Computed values

| crystal | space group | case | method | remark | result |
|---|---|---|---|---|---|
| Bi | No. 166 | (10-11) surface, A7 structure, 18.7 Å slab, with a stepped cut in a cell of 9.06 × 9.80 Å at 62°, on one of the slab's two faces, for the Bi atom 1.58 Å below the outermost atom | r2SCAN meta-GGA | may depend on the slab's thickness | Bader effective charge Q -0.01 e; d_min(Bi-Bi) 3.049 angstrom |
| AlN | No. 186 | (01-12) surface, wurtzite structure, 18.3 Å slab, with a stepped cut in a cell of 6.21 × 7.96 Å at 67°, on one of the slab's two faces, for the Al atom 0.08 Å below the outermost atom | r2SCAN meta-GGA | may depend on the slab's thickness | Bader effective charge Q 2.34 e; shortest aluminum-nitrogen distance 1.769 angstrom |
| S2Zr | No. 164 | (10-10) surface, 1T polytype, 15.9 Å slab, with a stepped cut in a cell of 3.68 × 11.71 Å, for the Zr atom 1.58 Å below the outermost atom | r²SCAN+rVV10 | - | Bader effective charge Q 2.15 e; shortest zirconium-sulfur distance 2.428 angstrom |
| Si | Fd-3m | (310) surface, 18.1 Å slab, with a stepped cut in a cell of 10.18 × 10.18 Å at 115°, on one of the slab's two faces, for the Si atom 0.79 Å below the outermost atom | r2SCAN meta-GGA | - | Bader effective charge Q -0.05 e; d_min(Si-Si) 2.396 angstrom |
| O2Zr | No. 137 | (101) surface, tetragonal structure, 17.8 Å slab, cut between atomic planes 1.17 Å apart, with O outermost on both sides, reconstructed in a cell of 3.60 × 12.70 Å, for the O atom 0.30 Å below the outermost atom | r2SCAN meta-GGA | - | Bader effective charge Q -1.35 e; shortest oxygen-zirconium distance 2.115 angstrom |
| B2Zr | No. 191 | (10-10) surface, AlB2-type structure, 16.5 Å slab, with a stepped cut in a cell of 3.17 × 7.10 Å, for the B atom 2.45 Å below the outermost atom | r2SCAN meta-GGA | r2SCAN probably overstates the clean faces' magnetism | Bader effective charge Q -1.27 e; d_min(B-B) 1.811 angstrom; magnetic moment on the atom 0.00 Bohr magnetons |